Q: What does r2SCAN+rVV10 give for a neutral Al vacancy (site 2 of 4) in TiCoAl4 (space group Amm2) (36-atom cell, from the pure elements)?
A: The E_f is 1.82 eV.

Q: What does optB86b-vdW give for a neutral magnesium-on-zinc antisite (Mg_Zn) in ZnMg2N2 (space group C2/m) (40-atom supercell, referenced to the pure elements) (remark: doubtful: it includes the strain energy of another functional's geometry)?
A: The E_f is -0.97 eV.